DFT results

Within DFT-r2SCAN, hexagonal holmium copper germanide (HoCuGe) (space group P6₃mc, No. 186) is found to have an average interband dielectric loss factor ε″ over the 800–2500 nm band of 13.
Within DFT-r2SCAN, tetragonal Ca-Mg-Ag compound CaMgAg₂ (space group P4/mmm, No. 123) is found to have an average interband dielectric loss factor ε″ over the 800–2500 nm band of 20.
Within DFT-r2SCAN, hexagonal yttrium ruthenium indium silicide (Y₃RuIn₃Si₂) (space group P6̄2m, No. 189) is found to have an average interband dielectric loss factor ε″ over the 800–2500 nm band of 18.
trigonal Sc-Au-In compound Sc₃Au₂In (space group P3̄m1, No. 164) was studied in DFT-r2SCAN, where its average interband dielectric loss factor ε″ over the 800–2500 nm band equals 32.
Within DFT-r2SCAN, monoclinic Mg-Pd-Pt compound MgPdPt (space group Pm, No. 6) is found to have an average interband dielectric loss factor ε″ over the 800–2500 nm band of 39.
Within DFT-r2SCAN, monoclinic Mg-Pd-Au compound MgPd₂Au₂ (space group C2/m, No. 12) is found to have an average interband dielectric loss factor ε″ over the 800–2500 nm band of 31.
Within DFT-r2SCAN, Sc2ZnSn (space group P4/mmm) is found to have an average interband dielectric loss factor ε″ over the 800–2500 nm band of 22.
SrAg4Bi2 (space group R-3m) was studied in DFT-r2SCAN, where its average interband dielectric loss factor ε″ over the 800–2500 nm band equals 13.
orthorhombic lanthanum ruthenium silicide (La₂Ru₃Si₅) (space group Ibam, No. 72) was studied in DFT-r2SCAN, where its average interband dielectric loss factor ε″ over the 800–2500 nm band equals 29.
Within DFT-r2SCAN, V2WMo5 (space group I4/mmm) is found to have an average interband dielectric loss factor ε″ over the 800–2500 nm band of 33.
Within DFT-r2SCAN, orthorhombic LaZn₂AsN (space group Cmcm, No. 63) is found to have an average interband dielectric loss factor ε″ over the 800–2500 nm band of 9.6.
tetragonal Nb-W-Fe compound Nb₂WFe (space group P4/mmm, No. 123) was studied in DFT-r2SCAN, where its average interband dielectric loss factor ε″ over the 800–2500 nm band equals 39.
Within DFT-r2SCAN, tetragonal Ta-Ag-Au compound TaAgAu (space group P4/nmm, No. 129) is found to have an average interband dielectric loss factor ε″ over the 800–2500 nm band of 45.
tetragonal Y-Ir-Ga compound YIrGa₅ (space group P4/mmm, No. 123) was studied in DFT-r2SCAN, where its average interband dielectric loss factor ε″ over the 800–2500 nm band equals 31.
Within DFT-r2SCAN, CoPd (space group Pmma) is found to have an average interband dielectric loss factor ε″ over the 800–2500 nm band of 38.
Within DFT-r2SCAN, tetragonal Ag-Zn-Al compound Ag₁₂ZnAl₃ (space group P4/mmm, No. 123) is found to have an average interband dielectric loss factor ε″ over the 800–2500 nm band of 21.